First-principles data

SrIrCuSi2 [No. 119] by r2SCAN meta-GGA -> wavelength of the reflectance dip 510 nm, reflectance at the dip 30 %
Ni5SnGe [P4/mmm] by r2SCAN meta-GGA -> L* value 81, CIELAB a* 0.00, CIELAB b* (+ yellow, − blue) 10, chroma in the CIE L*a*b* colour space 10
CsCu3MnSe4 [P21/m] by r2SCAN meta-GGA -> per-atom electron population of the occupied Cs(5p) states 6.0, barycentre of the filled part of the Cs 5p band referenced to the Fermi energy -8.35 eV, per-atom electron population of the occupied Cu(3d) states 9.7, barycentre of the filled part of the Cu 3d band referenced to the Fermi energy -2.43 eV, per-atom electron population of the occupied Mn(3d) states 5.4, barycentre of the filled part of the Mn 3d band referenced to the Fermi energy -2.84 eV
Zr3Fe8Zn [No. 160] by r2SCAN meta-GGA -> logarithmic volume derivative of the magnetic moment 1.14, bulk modulus B 131 GPa
TiNi2Pd3 [No. 65] by r2SCAN meta-GGA -> avg. Bader vol. (Ti) 9.1 Å3, avg. Bader vol. (Ni) 11.8 Å3, avg. Bader vol. (Pd) 16.0 Å3
Ba2PtHfO6 [No. 225] by GW (G0W0@r²SCAN) -> theoretical Eg (direct) 3.74 eV, QP renormalization factor Z_VBM 0.77, Z_CBM 0.79, theoretical Eg (with SOC) 3.64 eV, theoretical smallest direct gap including spin–orbit coupling (SOC) 3.66 eV
Ag3In(PO4)2 [No. 12] by r2SCAN meta-GGA -> energy spacing of the two uppermost valence bands 0.47 eV
C16H16CuN4O8 [No. 2] by r²SCAN+rVV10 -> hole effective mass mh* at 4° from [001] 4.4 m_e, hole effective mass at 4° from the normal to the ac plane 9.7 m_e
MnCrWO6 [P-1] by r²SCAN+U -> electron effective mass mn* (density of states) 6.9 m_e, Nc at 300 K 4.6e+20 per cm³, gap to the next-higher conduction band in the same spin channel 0.03 eV, effective hole mass 8.2 m_e, valence band DOS mass 9.0 m_e, NV (300 K) 6.8e+20 per cm³
TlPuH2Br8 [P-1] by r²SCAN+rVV10 -> effective hole mass along a direction tilted 3° from the normal to the a–b plane 0.58 m_e, hole effective mass at 17° from the a axis 2.6 m_e, hole eff. mass (13° from [110]) 7.9 m_e
Sc2SnN [R-3m] by r2SCAN meta-GGA -> Im ε_inter at ħω = 3 eV 11, Im ε_inter at ħω = 5 eV 7.4
C13H13O5PW [P-1] by r²SCAN+SOC -> spin-splitting energy ΔE (VB) 0.00 meV, linear spin-splitting coefficient for holes 0.00 eV Å, CB spin splitting 0.00 meV, conduction-band spin-splitting coefficient α 0.00 eV Å
Tl2Cu2ZrS4 [C2/m] by r2SCAN meta-GGA -> b-axis hole effective mass 0.48 m_e, a-axis hole effective mass 1.6 m_e, hole effective mass perpendicular to the ab plane 50 m_e
Ba4ZnIn [No. 123] by r²SCAN+rVV10 -> magnetic moment per atom 0.03 μB/atom
Pd6Pt2Al [No. 12] by r2SCAN meta-GGA -> reflectivity (450 nm) 62 %, reflectivity (550 nm) 65 %, reflectivity (633 nm) 68 %, reflectivity (650 nm) 69 %
Ni2MnS4 [No. 74] by r2SCAN meta-GGA -> volume 15.9 Å³/atom
AgCrHfS4 [No. 74] by r2SCAN meta-GGA -> Pugh's ductility index (B/G) 2.92, compressional wave velocity 4.68 km s⁻¹, transverse speed of sound 2.27 km s⁻¹, average acoustic velocity 2.55 km s⁻¹, Debye temp. 278 K, amorphous limit of the lattice thermal conductivity 0.69 W/m-K
Na4Cd3Se5 [No. 62] by HSE06 hybrid DFT -> theoretical electronic band gap 2.02 eV
NaEuSiO4 [No. 62] by r2SCAN meta-GGA -> volume 13.6 Å³/atom
TaFe2 [P63/mmc] by r2SCAN meta-GGA -> shortest Fe–Fe distance 2.39 Å, shortest Ta–Fe distance 2.80 Å
MgFeO(BO3) [Pnma] by r²SCAN+U -> band-gap shift per unit pressure 5.1 meV/GPa, theoretical band gap volume deformation potential -0.78 eV, theoretical hydrostatic deformation potential of the lowest direct gap (dE/d ln V) -0.83 eV, logarithmic volume derivative of the magnetic moment 0.06, bulk modulus B 155 GPa
YNiCu11 [No. 12] by r2SCAN meta-GGA -> theoretical electronic band gap 0.00 eV
PbIn2NpBr8 [No. 10] by r²SCAN+rVV10 -> electron effective mass mn* (density of states) 6.6 m_e, Nc at 300 K 4.3e+20 per cm³, gap to the next-higher conduction band in the same spin channel 0.00 eV, effective hole mass 1.2 m_e, valence band DOS mass 1.5 m_e, NV (300 K) 4.7e+19 per cm³
Ba3Si2 [P43212] by r2SCAN meta-GGA -> bulk modulus B0 32 GPa
BaPd2As [I41/amd] by r²SCAN+rVV10 -> avg. Bader vol. (Ba) 30.0 Å3, avg. Bader vol. (Pd) 25.7 Å3, avg. Bader vol. (As) 26.5 Å3
K2LiTiP2 [No. 72] by r2SCAN meta-GGA -> ΔHf -0.84 eV per atom
Ca2BiSb2 [No. 71] by r²SCAN+rVV10 -> single-crystal elastic constant C44 9.2 GPa, single-crystal elastic constant C55 30.1 GPa, single-crystal elastic constant C66 18.6 GPa
UVCl6 [No. 12] by r²SCAN+U+rVV10 -> ΔHf -1.89 eV per atom
RbLiNpCl6 [No. 163] by r²SCAN+U -> formation energy relative to the convex hull 0.0 meV atom⁻¹, ρ_calc 3.12 g cm⁻³
FeAuSb4 [No. 10] by r2SCAN meta-GGA -> ΔHf 0.01 eV per atom
Hf2Pt2AlBi [No. 122] by r2SCAN meta-GGA -> single-crystal elastic constant C11 214 GPa, single-crystal elastic constant C12 107 GPa, single-crystal elastic constant C13 103 GPa, single-crystal elastic constant C33 214 GPa, single-crystal elastic constant C44 72.6 GPa, single-crystal elastic constant C66 71.4 GPa
Fe2NiIr [No. 47] by r2SCAN meta-GGA -> bare plasma frequency ωpl 3.66 eV, square root of the mean-square Fermi velocity 3.03 ×10⁵ m/s, ρ0λ product 12.6 ×10⁻¹⁶ Ω m², ħω_p,min 2.38 eV, plasma frequency along the direction where it is highest 4.24 eV, resistivity scaling figure of merit ρλ for the best axis 8.78 ×10⁻¹⁶ Ω m²